{"compound": "bare Ru(0001)", "system": "reaction Ru(EtCp)2 → C14H17Ru* + H* (by C-H scission; Ru(EtCp)2 = bis(ethylcyclopentadienyl)ruthenium) at a full inhibitor layer of p-toluidine (bound by toluidine → C7H8N* + ½ H2; 1.9 per nm²), less one molecule per cell,, 1.57 nm² cell", "method": "rev-vdW-DF2//r²SCAN+rVV10", "remark": "not checked against measurements", "reaction energy before product desorption, relative to the separated reactants [eV]": -1.74}
{"compound": "amorphous HfO2 with 6.7 OH per 100 Å² of surface", "system": "reaction C6H4N3* + H2O → benzotriazole + OH* at a full inhibitor layer of benzotriazole (bound by benzotriazole + OH* → C6H4N3* + H2O; 4.2 per nm²), in-plane cell area 1.19 nm², pressure of the gas 10 Pa", "method": "transition-state theory on HSE06-D3(BJ)//r²SCAN+rVV10", "remark": "r2SCAN+rVV10 missed its lab check on layers' densities and losses; one patch of a glass that a learned potential made; the loss may only thin the layer", "log10 of net reaction events per site per second at 150 °C, disregarding competing reactions": 3.1, "log10 of net reaction events per site per second at 250 °C, disregarding competing reactions": 3.6, "log10 of net reaction events per site per second at 350 °C, disregarding competing reactions": 4.0, "log10 of net reaction events per site per second at 450 °C, disregarding competing reactions": 4.1}
{"compound": "amorphous Si3N4 surface with 4.3 NH2 nm⁻² and 4.3 NH nm⁻²", "system": "reaction [C9H21NO3Si]H* + Ru(EtCp)2 → [C9H21NO3Si]Ru(EtCp)* + EtCpH (Ru(EtCp)2 = bis(ethylcyclopentadienyl)ruthenium) at a full inhibitor layer of (3-aminopropyl)triethoxysilane (bound by APTES → SiC9H22NO3* + H*; 1.7 per nm²), in-plane cell area 1.16 nm²", "method": "optB88-vdW//r²SCAN+rVV10", "remark": "not checked against measurements; a spectator ligand has slipped on or left its metal; an unconfirmed saddle; its edge-sharing tetrahedra may be unusually reactive; one patch of a glass that a learned potential made; the reference layer relaxed to a lower form; the slab has a lower form", "ΔE‡ relative to the separated reactants [eV]": 2.34, "activation barrier from the adsorbed state [eV]": 3.52}
{"compound": "hydroxylated (-111) surface of monoclinic ZrO2, with 4.5 bridging OH groups per nm²", "system": "reaction O-H* + HfCl4 → O-HfCl3* + HCl at a full inhibitor layer of (dimethylamino)trimethylsilane (bound by SiMe3(NMe2) + H* → SiC3H9* + C2H7N; 3.0 per nm²), in-plane cell area 1.33 nm², pressure of the gas 10 Pa", "method": "transition-state theory on optB88-vdW//r²SCAN+rVV10", "remark": "not checked against measurements; from a constrained structure, not a true saddle; the top may be a constrained point on the way into the layer; with estimated vibrations", "log10 of the rate constant from the adsorbed state in s⁻¹ at 250 °C": -4.4}
{"compound": "W (110), bare", "system": "reaction [C4H9S]* + W(CO)6 → [C4H9S]W(CO)5* + CO at a full inhibitor layer of butanethiol (bound by BuSH → C4H9S* + ½ H2; 6.1 per nm²), less one molecule per cell,, in-plane cell area 1.48 nm²", "method": "rev-vdW-DF2//r²SCAN+rVV10", "remark": "not checked against measurements; the reference layer relaxed to a lower form", "overall reaction energy, separated reactants to separated products [eV]": 0.23}
{"compound": "a-MoO3 with 4.1 OH/nm² (Mo native oxide model)", "system": "bis(ethylcyclopentadienyl)ruthenium adsorbed on a full inhibitor layer of acetic acid (bound by AcOH + OH* → C2H3O2* + H2O; 4.1 per nm²), in-plane cell area 1.46 nm²", "method": "optB88-vdW//r²SCAN+rVV10", "remark": "not checked against measurements; a structure isn't fully relaxed; its electronic state is in doubt; one patch of a glass that a learned potential made; the reference layer relaxed to a lower form", "molecular adsorption energy (negative if bound) [eV]": -0.95}
{"compound": "Co (0001), bare", "system": "reaction CoCp(CO)2 → Co(CO)2* + C5H5* (CoCp(CO)2 = dicarbonyl(cyclopentadienyl)cobalt) at a full inhibitor layer of (dimethylamino)trimethylsilane (bound by SiMe3(NMe2) → SiC5H14N* + ½ H2; 2.0 per nm²), less one molecule per cell,, in-plane cell area 1.47 nm²", "method": "r²SCAN+rVV10", "remark": "not checked against measurements; from a constrained structure, not a true saddle; other bonds change too", "ΔE‡ relative to the separated reactants [eV]": -1.84, "activation barrier from the adsorbed state [eV]": 0.96, "change in transition-state energy on inhibition, inhibited minus uninhibited, most favourable site on each surface [eV]": 0.85}
{"compound": "bare Mo(110)", "system": "reaction Ta(NtBu)(NMe2)3 → C10H26N4Ta* + H* (by C-H scission; Ta(NtBu)(NMe2)3 = (tert-butylimido)tris(dimethylamido)tantalum) at a full inhibitor layer of aniline (bound by aniline → C6H6N* + ½ H2; 2.6 per nm²), 1.54 nm² cell, gas at 10 Pa", "method": "transition-state theory on r²SCAN+rVV10", "remark": "not checked against measurements; an unconfirmed saddle; other bonds change too; with estimated vibrations", "log10 of net reaction events per site per second at 150 °C, disregarding competing reactions": -16.6, "log10 of net reaction events per site per second at 250 °C, disregarding competing reactions": -14.6, "log10 of net reaction events per site per second at 350 °C, disregarding competing reactions": -13.3}